At the HSE06 level, AlPtNaO₄ [Imma] shows a calculated energy gap of 3.70 eV. At the r2SCAN level, Y₂PS [R-3m] shows a calculated energy gap of 0.00 eV. At the r2SCAN level, GaPdLa₂ [P2₁/m] (spin-unpolarized) shows a calculated energy gap of 0.00 eV. According to HSE06, paraelectric lithium niobate has a calculated energy gap of 3.94 eV. In experiments on LiNbO3 (R3c), the band gap is 4.0 eV (approximate). At the HSE06 level, Be₂CdSe₃ [Fdd2] shows a calculated energy gap of 3.34 eV. At the HSE06 level, SnGe₃Te₄ [Pm-3m] shows a calculated energy gap of 0.00 eV. According to r2SCAN+rVV10, Sc2Se2S [Fddd] has a calculated energy gap of 0.95 eV. According to HSE06, griceite (lithium fluoride) has a calculated energy gap of 11.67 eV. When LiF (Fm-3m) is measured, the band gap is 13.7 eV (rock salt, mostly low-temperature values).